First-principles data

crystal	symmetry	system	method	remark	result
Ir5Pt(110) surface	P4/mmm	5.8 Å thin film	HSE06 hybrid DFT	-	work function φ 5.52 eV
Fe4Co4PtNi	P4mm	-	r2SCAN meta-GGA	-	electronic density of states near the Fermi level (within about 0.4 eV) 0.468 states/eV per atom; degree of spin polarisation around EF -45.49 %; largest local spin magnetic moment μ_spin 3.095 μB
Zr4InC2Se	P-6m2	-	DFT-LDA	-	electronic density of states near the Fermi level (within about 0.4 eV) 0.262 states/eV per atom
matlockite-type BaFCl	P4/nmm	-	r2SCAN meta-GGA	-	calculated min. direct gap 5.955 eV
Ba3Sr	Cmcm	neutral Sr vacancy, 32-atom cell, Sr-rich	PET-OMAD-S (machine-learned potential)	-	ΔEf 0.72 eV
AuCu3Sn2Bi2(11-20) surface	P3m1	8.6 Å thin film	GGA-PBEsol	-	E_surf 0.76 J/m^2
InAl3AsSb3	Pm	Ge-on-Sb substitution (Ge_Sb) (next to 2 Al and 2 In), substituted fraction x = 1/12	r2SCAN meta-GGA	-	a 7.456 Å; lattice parameter b 4.304 Å; length of lattice vector c 7.558 Å; average of the 4 shortest interatomic distances from the doping site 2.527 Å; relative variation of the volume per atom -1.430 %
YPt2Cu(100) surface	I4/mmm	10.2 Å thin film	DFT-LDA	doubtful	electronic density of states near the Fermi level (within about 0.2 eV) 0.480 states/eV per atom